Computed values

Boltzmann equation in PET-OMat, on a structure that the potential relaxed and DFT didn't gives Ni3B2O6 (Pnnm) (temperature: 300, grain: 20) an average lattice thermal conductivity at 300 K for a grain size of 20 nm (BTE, machine-learning potential) of 3.84 W/m-K.
Boltzmann equation in PET-MAD, on a structure that the potential relaxed and DFT didn't predicts that ordered Ga0.2Al0.8P (Cmc21) (temperature: 300, grain: 20) has an average lattice thermal conductivity at 300 K for a grain size of 20 nm (BTE, machine-learning potential) of 6.72 W/m-K.
Boltzmann equation in PET-MAD, on a structure that the potential relaxed and DFT didn't predicts that ZnBeSe2 (P-4m2) (temperature: 300, grain: 20) has an average lattice thermal conductivity at 300 K for a grain size of 20 nm (BTE, machine-learning potential) of 5.24 W/m-K.
Boltzmann equation in PET-MAD, on a structure that the potential relaxed and DFT didn't predicts that ZnBe4Se5 (Imm2) (temperature: 300, grain: 20) has an average lattice thermal conductivity at 300 K for a grain size of 20 nm (BTE, machine-learning potential) of 5.48 W/m-K.
Boltzmann equation in PET-MAD, on a structure that the potential relaxed and DFT didn't gives aluminium nitride (F-43m) (temperature: 300, grain: 20) an average lattice thermal conductivity at 300 K for a grain size of 20 nm (BTE, machine-learning potential) of 39.70 W/m-K.
Boltzmann equation in PET-MAD, on a structure that the potential relaxed and DFT didn't gives ZGP (P-4m2) (temperature: 300, grain: 20) an average lattice thermal conductivity at 300 K for a grain size of 20 nm (BTE, machine-learning potential) of 6.00 W/m-K.
Boltzmann equation in PET-MAD, on a structure that the potential relaxed and DFT didn't gives CaIn2N2 (R-3m) (temperature: 300, grain: 20) an average lattice thermal conductivity at 300 K for a grain size of 20 nm (BTE, machine-learning potential) of 4.48 W/m-K.
Boltzmann equation in PET-MAD, on a structure that the potential relaxed and DFT didn't gives SnP2O6 (R-3) (temperature: 300, grain: 20) an average lattice thermal conductivity at 300 K for a grain size of 20 nm (BTE, machine-learning potential) of 4.30 W/m-K.
Boltzmann equation in PET-MAD, on a structure that the potential relaxed and DFT didn't predicts that ZnAl2SnN4 (P-42m) (temperature: 300, grain: 20) has an average lattice thermal conductivity at 300 K for a grain size of 20 nm (BTE, machine-learning potential) of 11.21 W/m-K.
Boltzmann equation in PET-MAD, on a structure that the potential relaxed and DFT didn't gives MgHfSb2O8 (Immm) (temperature: 300, grain: 20) an average lattice thermal conductivity at 300 K for a grain size of 20 nm (BTE, machine-learning potential) of 6.40 W/m-K.
Boltzmann equation in PET-MAD, on a structure that the potential relaxed and DFT didn't predicts that HfSnO4 (Cmmm) (temperature: 300, grain: 20) has an average lattice thermal conductivity at 300 K for a grain size of 20 nm (BTE, machine-learning potential) of 9.61 W/m-K.
Boltzmann equation in PET-MAD, on a structure that the potential relaxed and DFT didn't predicts that yttrium monoaluminate (P63cm) (temperature: 300, grain: 20) has an average lattice thermal conductivity at 300 K for a grain size of 20 nm (BTE, machine-learning potential) of 3.71 W/m-K.
Boltzmann equation in PET-OMat, on a structure that the potential relaxed and DFT didn't predicts that Mg4MnO5 (R-3m) (temperature: 300, grain: 20) has an average lattice thermal conductivity at 300 K for a grain size of 20 nm (BTE, machine-learning potential) of 8.20 W/m-K.
Boltzmann equation in PET-MAD, on a structure that the potential relaxed and DFT didn't gives yttrium orthoscandate (R-3) (temperature: 300, grain: 20) an average lattice thermal conductivity at 300 K for a grain size of 20 nm (BTE, machine-learning potential) of 3.56 W/m-K.
Boltzmann equation in PET-OMat, on a structure that the potential relaxed and DFT didn't predicts that Mg2NiO3 (Immm) (temperature: 300, grain: 20) has an average lattice thermal conductivity at 300 K for a grain size of 20 nm (BTE, machine-learning potential) of 8.05 W/m-K.
Boltzmann equation in PET-MAD, on a structure that the potential relaxed and DFT didn't gives calcite-type aluminium orthoborate (temperature: 300, grain: 20) an average lattice thermal conductivity at 300 K for a grain size of 20 nm (BTE, machine-learning potential) of 15.16 W/m-K.